compound	symmetry	method	volumetric mass density [g cm⁻³]	nearest-neighbor distance averaged over all atoms [Å]	lattice constant a [Å]	unit-cell edge length c [Å]	average In-site bond length (6 nearest neighbors) [Å]	measured
AgInS₂ (silver indium sulfide)	P3m1, No. 156	DFT-r2SCAN	5.498	2.530	3.808	6.896	2.645	AgInS2 (chalcopyrite, I-42d): density = 5 g/cm³ (low-temperature form)